DFT results

rev-vdW-DF2 predicts that Sc2NbAlC (P4/mmm) (on the lattice of Sc2ZrAlC) has a density of states within about 0.2 eV of the Fermi level of 0.588 states/eV per atom.